First-principles data

Compound; Space group; Case; Theory; Remark; Result
Mo2NbV6; -; film with its surfaces parallel to the (001) planes, about 9 Å thick (on the ordered crystal's own axes); r2SCAN; -; density of states within about 0.2 eV of the Fermi energy 1.296 states/eV per atom
AgCl6CuTl2(100); I4/mmm; 10.3 Å film; PBEsol; -; density of states within about 0.2 eV of the Fermi energy 0.210 states/eV per atom
CuIn2Sb2; P21/c; -; PBEsol; -; "density of states within about 0.2 eV of the Fermi energy 0.372 states/eV per atom; Hill-averaged shear modulus GH 16.89 GPa; VRH-averaged elastic modulus E 46.07 GPa; Poisson's ratio (Voigt–Reuss–Hill average) 0.364; polycrystalline P-wave velocity 3.230 km/s; transverse elastic wave velocity in the polycrystal 1.493 km/s"
LaOSe2Te(100); P4/nmm; 8.2 Å film; BEEF-vdW; -; density of states within about 0.2 eV of the Fermi energy 0.452 states/eV per atom
AsCoSc2; Amm2; -; r2SCAN; -; "density of states within about 0.2 eV of the Fermi energy 0.682 states/eV per atom; avg. Fermi velocity vF 2.039 10⁵ m/s"
Al3Sr2Zn(010); Cm; 11.7 Å film; r²SCAN+D3(BJ); -; density of states within about 0.2 eV of the Fermi energy 0.562 states/eV per atom
Ag5Al(010); Cmmm; 18.1 Å film; r²SCAN+D4; doubtful; density of states within about 0.2 eV of the Fermi energy 0.305 states/eV per atom
RuPtNi2Al4; P4mm; (110) surface, 4.2 Å film; PBEsol; doubtful; density of states within about 0.2 eV of the Fermi energy 0.579 states/eV per atom
Nb2Pt(101); I4/mcm; 8.0 Å film; HISS; -; density of states within about 0.2 eV of the Fermi energy 0.682 states/eV per atom
Bi3Se2TeY6(010); C2/m; 6.4 Å film; r²SCAN+SOC; -; density of states within about 0.2 eV of the Fermi energy 0.409 states/eV per atom
CaSc4Zn5(101); P4/mmm; 9.9 Å film; mBEEF; -; density of states within about 0.2 eV of the Fermi energy 0.947 states/eV per atom
CrFeSiV(110); F-43m; 8.0 Å film; PBEsol; -; "density of states within about 0.2 eV of the Fermi energy 0.778 states/eV per atom; DOS spin polarization near EF -26.30 %; maximum local spin moment 2.142 μB"
PdAuSb2; P-3m1; -; WC; -; "density of states within about 0.2 eV of the Fermi energy 0.423 states/eV per atom; avg. Fermi velocity vF 7.404 10⁵ m/s"
Pt2RhRu5(11-20); P3m1; 6.8 Å film; HSE06; -; density of states within about 0.2 eV of the Fermi energy 0.807 states/eV per atom
IrPt; R-3m; (10-11) surface, 7.1 Å film; r2SCAN; -; density of states within about 0.2 eV of the Fermi energy 1.382 states/eV per atom
Al4Ge2La2Ni; I4/mmm; -; r²SCAN+rVV10; -; density of states within about 0.2 eV of the Fermi energy 0.499 states/eV per atom
HfPdZn4; P4/mmm; -; LDA; -; density of states within about 0.2 eV of the Fermi energy 0.461 states/eV per atom
Co2Ga2Sn(0001); P-3m1; 14.6 Å film; r²SCAN+rVV10; -; density of states within about 0.2 eV of the Fermi energy 0.735 states/eV per atom
Ba2Bi2Sn(100); P4/mbm; 16.8 Å film; r²SCAN+SOC; -; density of states within about 0.2 eV of the Fermi energy 0.377 states/eV per atom
Y3PdIn2Al3; P-62m; (10-10) surface, 12.3 Å film; r²SCAN+SOC; -; density of states within about 0.2 eV of the Fermi energy 0.572 states/eV per atom
C4NZr5(010); Immm; 7.0 Å film; SG4; -; density of states within about 0.2 eV of the Fermi energy 0.215 states/eV per atom
BiInSn; I4mm; -; HSE06; -; "density of states within about 0.2 eV of the Fermi energy 0.460 states/eV per atom; avg. Fermi velocity vF 11.68 10⁵ m/s"
CoCu5Sn6; R-3; (11-20) surface, 10.6 Å film; PBEsol; doubtful; density of states within about 0.2 eV of the Fermi energy 0.620 states/eV per atom
MoTe4V; Cm; -; mBEEF; -; density of states within about 0.2 eV of the Fermi energy 0.422 states/eV per atom